trigonal Ba3Ta2MoO9 (P-3m1, no. 164) was studied in r2SCAN+U, where its formation enthalpy equals -3.15 eV per atom.